Relaxed structures from a DFT study of interstitial H near the interface of Si3N4 on the polar faces of Al0.25Ga0.75N

They can include metastable forms and reference structures, such as a clean host or a free molecule. Learned potentials proposed many of the starting structures, and made any amorphous part.

A periodic cell (Al20Ga55H22N146Si50, charge +1), relaxed in r2SCAN:
293
Lattice="11.4786 0 0 -0.4415 11.4701 0 -0.3003 -0.2072 23.7841" pbc="T T T"
H 7.282 10.376 0.037
N 10.207 1.204 0.522
N 9.217 4.388 0.642
N 0.042 6.647 0.563
N 6.998 2 0.804
N 3.887 2.759 0.791
N 6.01 5.117 0.764
N 10.563 9.7 0.837
N 4.31 11.106 0.79
N 1.648 0.446 0.943
N 0.845 3.547 0.903
N 8.304 7.395 0.913
N 2.124 8.923 0.864
N 3.096 5.838 1.025
N 5.238 8.092 0.959
N 7.471 10.449 1.025
Ga 8.745 2.521 1.25
Ga 10.136 7.872 1.349
Al 9.251 10.983 1.348
Ga 3.373 0.938 1.433
Al 0.423 1.706 1.387
Ga 5.718 3.241 1.381
Ga 10.974 4.873 1.412
Ga 7.836 5.576 1.351
Ga 1.779 7.078 1.413
Al 0.843 10.218 1.428
Ga 6.541 0.308 1.455
Ga 2.633 4.114 1.513
Al 4.742 6.34 1.537
Ga 3.893 9.371 1.532
Ga 6.992 8.656 1.562
N 0.365 1.776 3.293
N 8.797 2.534 3.26
N 5.672 3.353 3.349
N 10.973 4.863 3.322
N 7.826 5.561 3.312
N 10.104 7.863 3.304
N 0.862 10.107 3.337
N 9.23 10.957 3.256
N 6.529 0.229 3.394
N 3.497 0.99 3.381
N 2.597 4.075 3.448
N 4.823 6.369 3.429
N 1.731 7.141 3.403
N 6.95 8.638 3.469
N 3.892 9.354 3.451
Ga 1.693 0.473 3.936
Ga 7.003 2.043 3.934
Ga 9.199 4.312 3.941
Ga 10.549 9.67 3.945
Ga 10.101 1.265 3.956
Ga 3.924 2.779 4.009
Ga 0.814 3.539 3.983
Al 6.1 5.085 3.973
Al 3.04 5.857 3.955
Ga -0.037 6.628 4.007
Ga 8.329 7.35 3.965
Al 5.218 8.117 4.044
Al 2.132 8.885 4.02
Ga 7.458 10.456 3.988
Ga 4.343 11.177 4.05
N 1.697 0.485 5.908
N 10.099 1.251 5.908
N 6.988 1.982 5.909
N 3.901 2.773 5.949
N 0.776 3.566 5.937
N 9.251 4.324 5.899
N 6.111 5.066 5.863
N 2.995 5.869 5.876
N 8.333 7.377 5.908
N 5.19 8.159 5.919
N 2.159 8.878 5.92
N 10.536 9.674 5.895
N 7.422 10.479 5.938
N -0.034 6.579 5.957
N 4.365 11.157 6.001
Al 6.546 0.238 6.539
Ga 8.761 2.524 6.515
Ga 5.675 3.284 6.543
Ga 2.57 4.073 6.535
Al 10.979 4.822 6.529
Ga 7.876 5.579 6.501
Ga 4.775 6.342 6.524
Al 1.716 7.12 6.507
Ga 10.107 7.894 6.534
Ga 6.98 8.663 6.51
Al 3.889 9.393 6.539
Ga 3.453 0.99 6.58
Ga 0.385 1.761 6.57
Ga 0.829 10.172 6.564
Ga 9.211 10.94 6.551
N 6.532 0.237 8.445
N 10.986 4.81 8.429
N 7.823 5.574 8.439
N 1.719 7.119 8.398
N 3.914 9.354 8.429
N 3.417 1.027 8.545
N 0.415 1.723 8.546
N 8.754 2.522 8.462
N 5.628 3.304 8.505
N 2.607 4.027 8.5
N 4.82 6.335 8.488
N 10.099 7.933 8.478
N 6.942 8.645 8.456
N 0.841 10.219 8.54
N 9.209 10.938 8.504
Ga 9.193 4.33 9.03
Al 6.103 5.054 9.05
Ga -0.05 6.625 9.028
Ga 8.311 7.38 9.017
Al 5.216 8.112 9.028
Ga 10.085 1.257 9.116
Ga 6.979 2.018 9.094
Al 3.894 2.781 9.113
Ga 0.837 3.539 9.14
Ga 3.012 5.835 9.096
Ga 2.144 8.882 9.119
Ga 7.425 10.427 9.081
Ga 4.304 11.158 9.068
Al 1.714 0.479 9.183
Ga 10.553 9.713 9.191
N 6.118 5.021 10.946
N 8.334 7.4 10.929
N 5.198 8.108 10.918
N 3.894 2.791 11.024
N 9.182 4.327 10.957
N -0.035 6.665 10.953
N 7.427 10.426 11.046
N 4.253 11.072 11.013
N 1.688 0.485 11.121
N 10.066 1.315 11.066
N 7.032 1.995 11.074
N 0.81 3.519 11.15
N 2.948 5.859 11.054
N 2.162 8.831 11.092
N 10.549 9.774 11.217
Ga 10.952 4.89 11.516
Ga 4.771 6.293 11.539
Ga 6.463 0.176 11.582
Al 8.779 2.594 11.582
Ga 5.67 3.251 11.621
Ga 7.851 5.638 11.573
Ga 10.085 7.923 11.607
Ga 6.973 8.614 11.556
Al 3.913 9.289 11.598
Ga 3.482 0.992 11.711
Al 0.344 1.733 11.666
Al 1.649 7.094 11.673
Ga 9.125 11.041 11.75
Ga 2.591 4.079 11.797
Ga 0.924 10.146 11.869
H 3.819 1.178 13.314
H 0.225 1.545 13.252
N 6.089 -0.017 13.413
N 8.926 2.956 13.396
N 10.767 5.221 13.444
N 4.977 6.127 13.443
N 6.953 8.296 13.447
N 8.042 5.778 13.493
N 1.36 7.173 13.549
N 9.961 7.835 13.508
N 4.019 8.717 13.546
N 5.569 3.155 13.747
N 2.957 4.248 13.706
N 9.014 0.008 13.809
H -0.032 4.562 13.848
N 1.528 9.879 13.827
Si 9.124 4.583 13.926
H 4.235 9.653 13.933
H 6.545 3.391 13.963
Si 8.362 7.419 14.001
Si 5.453 7.643 14.018
Si -0.247 6.854 14.114
Si 4.565 4.67 14.194
H 0.457 2.7 14.257
Si 2.332 8.389 14.293
Si 5.572 1.324 14.404
H 9.319 10.989 14.356
Si 6.949 11.17 14.478
Si 8.813 1.724 14.563
N 0.55 3.422 14.99
N 7.233 1.373 15.136
Si 0.869 10.65 15.134
Si 2.164 3.915 15.164
N 1.517 0.857 15.425
N 10.64 10.707 15.549
N 9.196 4.354 15.598
N 5.626 7.665 15.734
N 8.422 7.825 15.717
N 4.618 0.487 15.752
N 10.062 1.87 15.793
N 6.562 10.153 15.773
N 3.333 2.838 15.913
N 4.761 4.877 15.942
N -0.407 6.771 15.879
Si 10.606 3.486 15.983
N 2.726 8.088 15.977
Si -0.127 0.851 16.169
Si 3.016 1.218 16.194
H 9.027 5.137 16.215
Si 6.993 8.558 16.294
N 1.978 5.212 16.365
Si 4.298 8.008 16.681
Si 5.239 10.855 16.736
Si 4.676 3.39 16.822
Si 9.751 7.548 16.767
N 1.218 10.063 16.785
H 6.48 2.018 16.874
Si 3.51 5.468 17.01
Si 0.493 5.779 17.027
Si -0.442 10.221 17.165
N 4.178 9.613 17.349
N -0.363 4.166 17.444
N 5.74 2.323 17.516
Si 2.447 9.192 17.456
H 6.731 5.905 17.725
N 2.579 1.4 17.836
N 10.224 8.92 17.784
N -0.232 0.354 17.898
N 3.96 6.811 17.892
N 6.802 0.049 18.011
N 9.315 6.385 17.951
N 7.027 8.701 18.013
H 1.995 0.695 18.266
H 8.942 2.044 18.282
N 3.809 4.142 18.28
N 0.496 6.796 18.439
Si 7.853 5.82 18.674
Si 7.308 10.29 18.748
Si 10.119 3.908 18.832
Si 5.804 1.169 18.945
Si 2.79 2.725 18.884
N 8.418 4.258 19.005
N 9.474 2.15 19.16
Si 10.48 6.483 19.225
N 2.065 8.869 19.196
Si 10.333 0.609 19.376
N 4.717 4.7 19.422
N 8.922 10.625 19.4
Si 10.055 9.26 19.5
Si 4.022 6.379 19.582
Si 6.475 8.018 19.578
Si 1.443 7.347 19.812
N 4.496 11.263 19.781
N 4.052 2.177 19.877
N 1.44 3.075 19.886
N 10.937 4.947 19.923
N 6.498 2.303 20.071
N 2.403 5.951 20.092
N 7.432 6.708 20.118
N 4.845 7.852 20.134
Si 7.98 3.095 20.204
N 9.821 7.74 20.168
N 6.619 9.654 20.194
N 2.151 0.337 20.388
N -0.06 9.888 20.421
Si 5.131 3.32 20.517
Si 1.13 4.696 20.503
Si 1.695 10.076 20.453
Si 3.814 0.665 20.66
Si 4.762 9.674 20.682
N 11.008 0.926 21.015
Si 1.152 1.612 20.95
H -0.433 10.659 20.989
Si 8.656 7.268 21.342
N 0.624 7.422 21.446
H 0.054 8.265 21.44
N 3.114 9.873 21.557
N 7.966 3.559 21.762
Si 7.263 10.024 21.792
H 6.41 5.482 22.034
N 8.422 0.218 22.058
N 4.584 3.639 22.132
N 0.835 4.872 22.215
N 9.567 5.969 22.217
N 8.164 8.646 22.187
N 4.155 0.935 22.311
N 5.524 10.099 22.273
H 7.634 0.763 22.433
N 1.779 2.306 22.404
Si 9.868 1.245 22.462
N 10.412 2.963 22.477
Si -0.168 6.25 22.545
Si 9.17 4.243 22.636
H 4.285 6.175 22.724
Si 4.066 10.816 22.836
Si 3.511 2.414 22.855
Si 5.261 5.069 22.852
Si 0.541 3.368 22.97
H 1.906 8.692 23.627
H 10.214 9.472 23.598
H 7.958 7.407 23.692
H 4.949 7.93 23.722

A periodic cell (Al20Ga55H22N146Si50, net moment 1 μB), relaxed in r2SCAN:
293
Lattice="11.4786 0 0 -0.4415 11.4701 0 -0.3003 -0.2072 23.7841" pbc="T T T"
H 7.245 10.314 0.032
N 10.206 1.201 0.518
N 9.202 4.392 0.642
N 0.045 6.641 0.56
N 6.991 1.987 0.817
N 3.866 2.728 0.827
N 10.557 9.691 0.83
N 4.305 11.092 0.779
N 0.823 3.538 0.894
N 5.988 5.081 0.856
N 8.292 7.379 0.912
N 2.122 8.921 0.857
N 1.639 0.436 0.951
N 5.23 8.058 1.043
N 7.463 10.428 1.013
Ga 8.737 2.514 1.243
N 3.073 5.822 1.153
Ga 10.107 7.869 1.335
Al 9.233 10.968 1.331
Ga 6.535 0.28 1.438
Ga 3.374 0.889 1.437
Al 0.409 1.689 1.384
Ga 5.709 3.215 1.409
Ga 10.955 4.871 1.406
Ga 7.817 5.57 1.369
Ga 1.718 7.132 1.434
Al 0.835 10.208 1.421
Ga 2.598 4.016 1.532
Ga 6.923 8.626 1.534
Ga 3.948 9.314 1.492
Al 4.808 6.398 1.579
N 9.224 10.952 3.245
N 0.359 1.77 3.291
N 8.792 2.527 3.259
N 10.963 4.855 3.318
N 7.814 5.552 3.33
N 10.102 7.851 3.296
N 0.849 10.092 3.332
N 6.522 0.214 3.388
N 3.484 0.98 3.387
N 5.663 3.325 3.376
N 2.585 4.078 3.448
N 1.736 7.121 3.398
N 4.781 6.322 3.472
N 6.966 8.632 3.481
N 3.867 9.365 3.456
Ga 1.684 0.458 3.931
Ga 10.091 1.254 3.95
Ga 7 2.018 3.935
Ga 9.185 4.303 3.944
Ga 10.536 9.661 3.936
Ga 3.92 2.758 4.016
Ga 0.791 3.53 3.986
Al 6.088 5.06 3.984
Al 3.031 5.842 4.012
Ga -0.053 6.618 4.005
Ga 8.32 7.348 3.965
Al 5.208 8.117 3.987
Al 2.134 8.89 4.016
Ga 7.452 10.439 3.978
Ga 4.335 11.161 4.045
N 1.686 0.475 5.903
N 10.091 1.242 5.903
N 6.982 1.972 5.911
N 0.768 3.559 5.935
N 9.245 4.315 5.9
N 6.105 5.055 5.872
N 2.977 5.858 5.904
N 8.33 7.366 5.912
N 5.181 8.15 5.891
N 2.145 8.866 5.915
N 10.526 9.666 5.889
N 7.415 10.475 5.935
N 3.887 2.767 5.951
N -0.041 6.573 5.952
N 4.359 11.152 6.001
Al 6.54 0.229 6.538
Ga 8.754 2.515 6.515
Ga 5.668 3.273 6.543
Al 10.97 4.816 6.529
Ga 7.87 5.571 6.503
Ga 4.774 6.344 6.518
Al 1.702 7.117 6.519
Ga 10.097 7.889 6.534
Ga 6.967 8.656 6.493
Al 3.885 9.382 6.522
Ga 9.2 10.931 6.548
Ga 3.445 0.977 6.577
Ga 0.375 1.749 6.567
Ga 2.558 4.06 6.55
Ga 0.817 10.161 6.56
N 6.525 0.232 8.444
N 10.979 4.807 8.426
N 7.816 5.568 8.439
N 1.707 7.118 8.401
N 6.933 8.64 8.445
N 3.906 9.346 8.416
N 3.408 1.019 8.537
N 0.405 1.716 8.54
N 8.747 2.518 8.459
N 5.62 3.298 8.5
N 2.597 4.021 8.504
N 4.815 6.333 8.481
N 10.092 7.929 8.477
N 0.832 10.212 8.534
N 9.202 10.932 8.501
Ga 9.185 4.326 9.033
Al 6.094 5.049 9.05
Ga -0.058 6.621 9.033
Ga 8.299 7.377 9.014
Al 5.209 8.109 9.026
Ga 10.074 1.251 9.115
Ga 6.971 2.013 9.096
Al 3.888 2.772 9.11
Ga 0.825 3.532 9.142
Ga 3.008 5.835 9.091
Ga 2.14 8.88 9.121
Ga 7.416 10.42 9.08
Ga 4.297 11.15 9.063
Al 1.706 0.472 9.179
Ga 10.545 9.71 9.194
N 6.111 5.018 10.942
N 8.325 7.398 10.924
N 5.192 8.108 10.914
N 3.889 2.782 11.008
N 9.176 4.327 10.957
N 2.944 5.863 11.037
N -0.039 6.663 10.952
N 7.419 10.424 11.043
N 4.246 11.068 11.004
N 1.677 0.477 11.109
N 10.054 1.313 11.061
N 7.027 1.996 11.068
N 0.798 3.512 11.142
N 2.159 8.831 11.09
N 10.542 9.774 11.214
Ga 10.947 4.887 11.523
Ga 4.764 6.292 11.544
Ga 6.453 0.179 11.58
Al 8.771 2.594 11.584
Ga 5.658 3.248 11.63
Ga 7.84 5.638 11.577
Ga 10.076 7.921 11.604
Ga 6.964 8.613 11.561
Al 3.91 9.288 11.605
Ga 3.471 0.988 11.707
Al 0.335 1.723 11.66
Al 1.647 7.092 11.674
Ga 2.587 4.078 11.774
Ga 9.114 11.041 11.757
Ga 0.92 10.141 11.878
H 0.209 1.504 13.238
H 3.772 1.157 13.297
N 6.074 -0.003 13.407
N 8.926 2.961 13.395
N 10.765 5.229 13.444
N 4.981 6.131 13.438
N 6.949 8.296 13.447
N 8.043 5.784 13.493
N 1.357 7.182 13.542
N 9.957 7.842 13.499
N 2.937 4.291 13.643
N 4.02 8.719 13.552
N 5.555 3.157 13.716
N 9.002 0.013 13.806
N 1.52 9.869 13.831
H 6.527 3.397 13.947
H -0.039 4.563 13.855
Si 9.123 4.589 13.928
H 4.231 9.652 13.947
Si 8.362 7.427 14.004
Si 5.453 7.639 14.032
Si -0.248 6.866 14.111
H 0.428 2.657 14.246
Si 4.539 4.675 14.191
Si 2.337 8.382 14.306
Si 5.549 1.333 14.414
H 9.299 10.989 14.36
Si 6.932 11.184 14.474
Si 8.801 1.732 14.567
N 0.531 3.401 14.953
N 7.22 1.385 15.128
Si 2.152 3.907 15.097
Si 0.847 10.631 15.138
N 1.483 0.833 15.422
N 9.2 4.357 15.597
N 10.619 10.686 15.565
N 4.612 0.447 15.741
N 3.337 2.75 15.696
N 5.639 7.656 15.746
N 8.428 7.844 15.716
N 10.049 1.866 15.796
N 6.557 10.158 15.761
N 4.694 4.853 15.921
N -0.419 6.802 15.869
Si 10.611 3.481 15.977
N 2.742 8.088 15.987
Si -0.141 0.841 16.166
Si 2.999 1.195 16.161
H 9.037 5.139 16.216
N 1.936 5.269 16.22
Si 6.997 8.574 16.292
Si 4.309 7.953 16.715
Si 5.235 10.846 16.739
Si 4.526 3.36 16.802
Si 9.759 7.578 16.766
N 1.226 10.054 16.785
H 6.401 2.057 16.855
Si 3.429 5.405 17.028
Si 0.502 5.789 16.983
Si -0.427 10.229 17.182
N -0.353 4.176 17.43
N 4.202 9.585 17.364
N 5.657 2.333 17.503
Si 2.466 9.188 17.451
H 6.758 5.95 17.736
N 2.615 1.381 17.822
N 10.246 8.929 17.802
N -0.222 0.369 17.9
N 3.963 6.745 17.914
N 6.822 0.078 17.992
N 3.513 4.033 18.04
N 9.35 6.414 17.954
N 7.065 8.739 18.006
H 2.065 0.648 18.242
H 8.954 2.072 18.303
N 0.549 6.787 18.419
Si 7.891 5.865 18.672
Si 7.341 10.333 18.733
Si 2.768 2.757 18.838
Si 10.147 3.927 18.835
Si 5.827 1.217 18.916
N 8.444 4.297 19.004
N 9.494 2.18 19.176
Si 10.531 6.508 19.217
N 2.085 8.87 19.191
Si 10.353 0.633 19.381
N 8.953 10.648 19.404
Si 10.091 9.283 19.516
Si 4.118 6.364 19.634
Si 6.498 8.085 19.572
N 4.944 -0.127 19.766
Si 1.517 7.322 19.792
N 4.016 2.327 19.935
N 1.397 3.056 19.873
N 10.965 4.971 19.924
N 5.213 5.07 20.048
N 6.5 2.345 20.061
N 2.467 5.914 20.101
N 7.476 6.779 20.121
N 4.866 7.935 20.097
Si 7.969 3.15 20.202
N 9.876 7.757 20.175
N 6.648 9.717 20.179
N 2.185 0.358 20.378
H 6.072 5.515 20.392
N -0.02 9.904 20.436
Si 1.741 10.092 20.449
Si 1.162 4.685 20.493
Si 3.836 0.77 20.64
Si 5.17 3.406 20.6
Si 4.78 9.719 20.66
Si 1.172 1.621 20.938
N 11.027 0.932 21.026
H -0.389 10.679 20.998
Si 8.695 7.325 21.343
N 0.676 7.407 21.434
H 0.126 8.265 21.417
N 3.138 9.862 21.55
N 7.906 3.688 21.744
Si 7.277 10.075 21.779
N 8.431 0.272 22.042
N 0.854 4.87 22.223
N 9.585 6.002 22.223
N 8.216 8.716 22.172
N 5.551 10.167 22.242
N 4.145 0.93 22.315
N 4.627 3.59 22.252
H 6.297 5.75 22.291
H 7.641 0.807 22.427
N 1.773 2.306 22.414
Si 9.882 1.25 22.452
N 10.376 2.983 22.464
Si -0.15 6.257 22.524
Si 9.146 4.284 22.631
Si 4.072 10.806 22.817
Si 3.511 2.392 22.883
Si 0.522 3.362 22.953
Si 5.187 5.065 22.963
H 4.02 6.003 22.991
H 1.906 8.682 23.62
H 10.197 9.46 23.59
H 7.922 7.366 23.691

A periodic cell (Al20Ga55H22N146Si50, charge +1), relaxed in r2SCAN:
293
Lattice="11.4786 0 0 -0.4415 11.4701 0 -0.3003 -0.2072 23.7841" pbc="T T T"
H 7.288 10.313 0.014
N 10.2 1.201 0.471
N 0.05 6.627 0.537
N 9.177 4.407 0.681
N 6.991 1.985 0.757
N 3.829 2.713 0.831
N 0.753 3.521 0.835
N 6.105 5.027 0.763
N 2.134 8.897 0.83
N 10.569 9.682 0.812
N 4.306 11.088 0.77
N 1.645 0.419 0.927
N 3.119 5.796 0.882
N 8.312 7.374 0.917
N 5.252 8.044 0.901
N 7.473 10.425 0.999
Ga 8.743 2.495 1.248
Ga 10.15 7.861 1.335
Al 9.256 10.966 1.313
Ga 6.544 0.281 1.421
Al 0.408 1.675 1.357
Ga 5.696 3.18 1.409
Ga 10.957 4.873 1.407
Ga 1.808 7.045 1.361
Al 0.846 10.189 1.406
Ga 3.36 0.88 1.462
Ga 2.578 4.107 1.462
Ga 7.858 5.58 1.463
Al 4.765 6.277 1.45
Ga 6.994 8.636 1.544
Ga 3.908 9.334 1.49
N 8.791 2.514 3.247
N 9.233 10.938 3.227
N 0.364 1.753 3.267
N 10.968 4.844 3.311
N 10.111 7.842 3.288
N 0.867 10.078 3.314
N 6.532 0.21 3.363
N 3.494 0.956 3.39
N 5.664 3.322 3.35
N 2.58 4.063 3.398
N 7.829 5.548 3.372
N 4.823 6.327 3.361
N 1.748 7.107 3.354
N 6.952 8.613 3.447
N 3.903 9.323 3.412
Ga 1.685 0.443 3.932
Ga 10.101 1.241 3.943
Ga 7.002 2.013 3.94
Al 3.045 5.83 3.941
Ga 10.554 9.65 3.93
Ga 3.904 2.756 3.994
Ga 0.808 3.516 3.97
Ga 9.207 4.284 3.958
Al 6.089 5.059 3.977
Ga -0.024 6.609 3.99
Ga 8.339 7.347 3.982
Al 5.22 8.08 4.013
Al 2.142 8.855 3.991
Ga 7.46 10.436 3.97
Ga 4.351 11.143 4.038
N 1.696 0.46 5.895
N 10.1 1.228 5.891
N 6.99 1.959 5.902
N 3.898 2.752 5.929
N 0.779 3.543 5.919
N 9.256 4.299 5.901
N 6.108 5.043 5.856
N 3.002 5.844 5.854
N -0.025 6.559 5.937
N 8.34 7.36 5.912
N 5.194 8.129 5.889
N 2.167 8.851 5.891
N 10.54 9.652 5.878
N 7.425 10.457 5.918
N 4.373 11.129 5.984
Al 6.551 0.213 6.535
Ga 8.765 2.498 6.518
Ga 5.672 3.26 6.54
Ga 2.572 4.051 6.531
Al 10.987 4.802 6.524
Ga 7.876 5.558 6.5
Ga 4.778 6.321 6.524
Al 1.724 7.097 6.497
Ga 10.118 7.874 6.534
Ga 6.98 8.644 6.506
Al 3.896 9.364 6.525
Ga 9.215 10.916 6.544
Ga 3.457 0.964 6.568
Ga 0.387 1.738 6.564
Ga 0.835 10.143 6.554
N 6.539 0.215 8.436
N 10.995 4.79 8.418
N 7.829 5.553 8.433
N 1.728 7.096 8.383
N 6.947 8.625 8.447
N 3.924 9.328 8.413
N 3.425 1.002 8.527
N 0.42 1.7 8.531
N 8.76 2.501 8.456
N 5.633 3.284 8.493
N 2.613 4.006 8.487
N 4.83 6.315 8.478
N 10.11 7.91 8.473
N 0.85 10.192 8.524
N 9.215 10.914 8.493
Ga 9.202 4.312 9.032
Ga -0.037 6.603 9.03
Ga 8.318 7.36 9.017
Al 5.224 8.091 9.032
Ga 10.09 1.235 9.113
Ga 6.983 1.997 9.096
Al 3.901 2.757 9.107
Ga 0.843 3.517 9.137
Al 6.11 5.033 9.053
Ga 3.023 5.815 9.094
Ga 2.156 8.857 9.117
Ga 7.431 10.407 9.085
Ga 4.311 11.133 9.067
Al 1.721 0.454 9.174
Ga 10.562 9.692 9.191
N 6.13 5.002 10.946
N 8.345 7.382 10.925
N 5.212 8.087 10.919
N 3.904 2.765 11.007
N 9.195 4.312 10.954
N 2.966 5.841 11.04
N -0.017 6.642 10.952
N 7.433 10.41 11.045
N 4.263 11.049 11.007
N 1.692 0.456 11.103
N 10.07 1.295 11.057
N 7.04 1.979 11.066
N 0.818 3.495 11.136
N 2.18 8.806 11.083
N 10.56 9.755 11.21
Ga 10.967 4.867 11.528
Ga 6.467 0.164 11.588
Al 8.787 2.578 11.581
Ga 5.672 3.231 11.632
Ga 7.861 5.621 11.582
Ga 4.784 6.272 11.557
Ga 10.1 7.901 11.604
Ga 6.984 8.596 11.564
Al 3.929 9.267 11.608
Ga 3.482 0.97 11.711
Al 0.352 1.708 11.659
Al 1.67 7.07 11.678
Ga 2.603 4.058 11.783
Ga 9.132 11.024 11.755
Ga 0.944 10.117 11.867
H 0.224 1.512 13.238
H 3.764 1.137 13.297
N 6.088 -0.005 13.419
N 8.937 2.945 13.388
N 10.789 5.201 13.456
N 8.071 5.772 13.499
N 5.003 6.109 13.457
N 9.991 7.819 13.499
N 6.977 8.285 13.453
N 1.393 7.149 13.551
N 4.055 8.692 13.559
N 5.572 3.143 13.727
N 2.949 4.272 13.661
N 9.015 -0.003 13.804
N 1.571 9.832 13.818
H 6.545 3.39 13.948
H -0.02 4.534 13.871
Si 9.142 4.566 13.934
H 4.26 9.628 13.949
Si 8.393 7.416 14.004
Si 5.486 7.618 14.041
Si -0.216 6.841 14.115
Si 4.553 4.654 14.21
H 0.435 2.649 14.291
Si 2.379 8.344 14.313
Si 5.586 1.336 14.429
H 9.313 10.97 14.353
Si 6.95 11.181 14.483
Si 8.825 1.72 14.565
N 0.544 3.383 15.007
N 7.244 1.382 15.142
Si 2.165 3.894 15.117
Si 0.888 10.602 15.109
N 1.515 0.805 15.376
N 10.662 10.644 15.536
N 9.194 4.322 15.604
N 3.361 2.736 15.716
N 8.461 7.858 15.715
N 4.649 0.461 15.772
N 10.08 1.835 15.774
N 5.683 7.652 15.756
N 6.582 10.175 15.791
N 4.705 4.832 15.949
N -0.384 6.792 15.874
Si 10.607 3.456 16.023
N 2.799 8.049 16.009
Si -0.112 0.807 16.131
Si 3.013 1.171 16.139
H 9.041 5.121 16.204
N 1.943 5.246 16.252
Si 7.031 8.586 16.292
Si 9.802 7.587 16.746
Si 4.364 7.934 16.74
Si 4.532 3.341 16.837
N 1.28 10.028 16.757
Si 5.259 10.861 16.769
H 6.413 2.061 16.914
Si 3.438 5.393 17.048
Si 0.493 5.748 17.005
Si -0.372 10.199 17.154
N 4.24 9.576 17.395
N 11.061 4.205 17.47
Si 2.502 9.165 17.452
N 5.699 2.367 17.585
H 6.796 6.054 17.689
N 2.584 1.345 17.791
N 10.303 8.911 17.8
N -0.156 0.316 17.864
N 9.39 6.436 17.941
N 4.042 6.706 17.947
N 6.864 0.121 18.028
N 7.082 8.762 18.01
N 3.491 4.004 18.065
H 2.01 0.613 18.183
H 8.774 2.12 18.405
N 0.605 6.726 18.459
Si 7.918 6 18.64
Si 7.374 10.354 18.73
Si 2.631 2.735 18.774
Si 10.04 3.879 18.896
Si 5.931 1.268 18.993
N 9.614 2.198 18.977
N 8.331 4.428 19.187
Si 10.554 6.511 19.223
N 2.099 8.846 19.198
Si 10.345 0.682 19.271
N 8.973 10.664 19.368
Si 10.109 9.293 19.499
Si 6.497 8.129 19.572
Si 4.255 6.316 19.656
N 4.979 -0.033 19.804
N 1.251 3.024 19.807
Si 1.596 7.267 19.806
N 10.89 4.973 19.937
N 3.735 2.33 20.007
N 5.411 4.94 20.023
N 7.489 6.859 20.105
N 4.886 7.937 20.127
N 6.345 2.507 20.239
N 2.568 5.862 20.156
N 9.897 7.768 20.176
N 6.631 9.76 20.171
Si 7.097 4.064 20.288
N 2.133 0.322 20.373
Si 1.709 10.066 20.436
Si 4.861 3.4 20.507
Si 1.076 4.647 20.452
N -0.033 9.886 20.463
Si 3.764 0.755 20.643
Si 4.783 9.755 20.652
Si 1.101 1.592 20.889
N 10.968 0.937 20.994
H -0.397 10.695 20.981
Si 8.69 7.376 21.323
N 0.701 7.368 21.426
H 0.16 8.233 21.385
N 3.141 9.91 21.525
Si 7.26 10.098 21.768
N 8.359 0.288 22.018
N 7.347 4.31 22.037
N 4.366 3.774 22.237
H 3.691 4.554 22.156
N 0.771 4.822 22.175
N 9.54 6.026 22.221
N 8.198 8.746 22.175
N 4.114 0.978 22.318
N 5.532 10.161 22.257
H 7.565 0.811 22.408
Si 9.8 1.25 22.378
N 1.642 2.288 22.387
N 10.102 3.036 22.378
H 5.468 6.149 22.378
Si -0.164 6.243 22.508
Si 8.971 4.404 22.698
Si 5.85 4.798 22.82
Si 4.06 10.84 22.81
Si 3.337 2.343 22.924
Si 0.349 3.351 22.901
H 1.908 8.675 23.592
H 10.216 9.451 23.572
H 7.957 7.328 23.69
H 4.981 7.908 23.665
